## cubic iron germanide Fe13Ge3 [Pm-3m], Pd_Ge defect, 1 in 6
r2SCAN meta-GGA results
unit-cell edge length a: 5.794 Å
average of the 8 shortest interatomic distances from the doping site: 2.546 Å
volume change per atom: 1.441 %

## orthorhombic barium lanthanum telluride Ba3LaTe4 [Cmmm], Ca_Ba defect (site 1 of 2), 1 in 12
r2SCAN meta-GGA results
unit-cell edge length a: 9.735 Å
cell length b: 13.72 Å
lattice parameter c: 4.830 Å
average of the 6 shortest interatomic distances from the doping site: 3.408 Å
volume change per atom: -1.445 %